According to r2SCAN, a (100)-oriented surface of Ni₂LuB₂C (I4/mmm) (film 8.7 angstroms in thickness) has a density of states within about 0.2 eV of the Fermi level of 0.553 states/eV per atom. At the r2SCAN level, a (010)-oriented surface of AlTa (Cmmm) (film 19.0 angstroms in thickness) shows a density of states within about 0.2 eV of the Fermi level of 0.497 states/eV per atom.